Formula, Symmetry, Case, Functional, Remark, Ballistic conductance per width [G₀/nm], Ballistic conductance per cross-sectional area [×10¹⁵ S/m²], Ratio to the bulk's ballistic conductance per area, Ratio to the bulk's conductivity (at the same constant relaxation time)
molybdenum phosphide (MoP), "P-6m2, No. 187", "freestanding 0.56-nm-thick (10-10)-oriented thin film, 4 atomic layers, unlike faces with the top one P-terminated, 300 K, current along [1-210]", DFT (r2SCAN), not checked against measurements, 3.31, 0.458, 0.764, 0.475